| Formula | System | Method | Remark | Result |
|---|---|---|---|---|
| gaseous MgEt(NH2) | name: amido(ethyl)magnesium | G0W0@ωB97X-D3(BJ)//ωB97X-D3(BJ) | not checked against measurements | binding energy of occupied level 8 (counted from the highest, with levels of like energy grouped) 15.1 eV; binding energy of occupied level 9 (counted from the highest, with levels of like energy grouped) 19.5 eV; binding energy of occupied level 10 (counted from the highest, with levels of like energy grouped) 23.4 eV; binding energy of occupied level 11 (counted from the highest, with levels of like energy grouped) 24.9 eV |
| gaseous Mg(vinyl)2 | name: divinylmagnesium | G0W0@ωB97X-D3(BJ)//ωB97X-D3(BJ) | not checked against measurements | binding energy of occupied level 8 (counted from the highest, with levels of like energy grouped) 23.5 eV |
| gaseous SnCl(OH)3 | name: chlorotrihydroxotin | G0W0@ωB97X-D3(BJ)//ωB97X-D3(BJ) | not checked against measurements | binding energy of occupied level 8 (counted from the highest, with levels of like energy grouped) 25.3 eV; binding energy of occupied level 9 (counted from the highest, with levels of like energy grouped) 31.1 eV |
| gaseous Ga(NHMe) | name: (methylamido)gallium | G0W0@ωB97X-D3(BJ)//ωB97X-D3(BJ) | not checked against measurements | binding energy of occupied level 8 (counted from the highest, with levels of like energy grouped) 25.6 eV; binding energy of occupied level 9 (counted from the highest, with levels of like energy grouped) 26.7 eV |